TiNb5 (C2/m, no. 12) by HSEsol -> average DOS within approximately ±0.4 eV of the Fermi level 1.183 states/eV per atom